formula & system & theory & remark & through-thickness electric field in the film (positive along P, negative against it) [MV/cm] \\
\hline
short-circuited metal-insulator-metal stack (metal: Ni(111), insulator: wurtzite Al₀.₇₅Sc₀.₂₅N(0001)) & single-domain ordered-alloy slab with 8 cation planes, minority cations forming zigzag chains, fcc nickel strained to fit the slab, atomically abrupt interfaces & LDA on r2SCAN+rVV10 geometries & not checked against measurements & 1.5 \\